formula, symmetry, system, theory, remark, result
Sr4Ag3AuBi4, P-43m, -, SevenNet-l3i5 (machine-learned potential), -, VRH shear modulus G 8.11 GPa; E_VRH 22.91 GPa; highest Γ-point phonon frequency of the simulation cell 117.2 cm⁻¹; ΔH_mix relative to SrAuBi (F-43m) and SrAgBi (F-43m) -9.244 meV per atom; Poisson's ratio (Voigt–Reuss–Hill average) 0.412; polycrystalline longitudinal sound velocity 2.672 km s⁻¹
Ag4Au4Sn, "Imm2, #44", -, MS-B86bl, -, calculated band gap 0.0 eV
Zr2Si, I4/mcm, -, vdW-DF-cx, -, "near-Fermi-level density of states (DOS, window half-width ≈ 0.4 eV) 0.609 states/eV per atom"
V2Ni3, "Cmcm, #63", -, HSE06, -, "near-Fermi-level density of states (DOS, window half-width ≈ 0.2 eV) 0.314 states/eV per atom; near-EF spin polarization 21.06 %; largest local magnetic moment (spin contribution) 0.918 Bohr magnetons"
Pd2Ni, "I4/mmm, #139", -, MACE-MPA-0 (machine-learned potential), -, elastic tensor component C44 98.88 GPa; Poisson's ratio (Voigt–Reuss–Hill average) 0.329; polycrystalline longitudinal sound velocity 4.878 km s⁻¹; polycrystalline shear wave velocity 2.464 km s⁻¹; Debye temperature (elastic) 341.2 K
Ga2Al2PAs3, Fmm2, "Te substituting for As (site 1 of 2), 1 in 12", HSE06, -, substitution energy E_sub 1.4 eV
Mg6Pt5Ag(001), "P2/m, #10", 13.7 Å film, HISS, doubtful: it includes the strain energy of another functional's geometry, surface formation energy 1.3 J m-2
CuFeSb(100), "P4/nmm, #129", 9.6 Å film, PBEsol, -, magnetization M 0.8 Bohr magnetons per atom
Heusler ScPd2Al, Fm-3m, "Ga substituting for Al, 1 in 8", mBEEF, -, "near-Fermi-level density of states (DOS, window half-width ≈ 0.4 eV) 0.466 states/eV per atom"
ErSeI, "Pmmn, #59", "isolated sheet, 1 layer", r2SCAN+D3(BJ), not the ground state, E_vac − E_CBM 5.5 eV
CoAl2S4, I41/amd, "P substituting for S, 1 in 16", OFR2, "not the ground state; doubtful: the moment doesn't fit the electron count, so bands are partly filled on this k-mesh", calculated energy gap between occupied and unoccupied states 0.000 eV
Ca2ZrO4(010), "Pbam, #55", 4.9 Å film, SCAN+rVV10, -, ionization energy 5.1 eV
Cd4ZnSeTe4(010), "Cm, #8", 8.9 Å film, MS0, -, calculated band gap 1.7 eV
Sr2Au4InSi3, "P-4m2, #115", "neutral point defect V(Au) (site 1 of 3), 30-atom cell, from the pure elements", LDA, doubtful: it includes the strain energy of another functional's geometry, E_form 1.6 eV
TaAs2(010), "C2/m, #12", 10.1 Å film, PET-MAD-S 1.6 (machine-learned potential), -, surface formation energy 1.8 J m-2
Ba2CN2I2(010), "C2/m, #12", 9.5 Å film, HISS, -, E_vac − E_CBM 1.5 eV